Within LAK on r2SCAN geometries, an O atom (bonded to 1 Ga and 3 Zn at 1.96 to 2.08 Å) in InGaZnO4 in a low-density amorphous state at 4.75 g/cm³ (sample 4, generated by quenching, no defect introduced) (remark: such values missed their lab check; a learned potential made the glass) is found to have a C_Q(¹⁷O) of 1.46 MHz.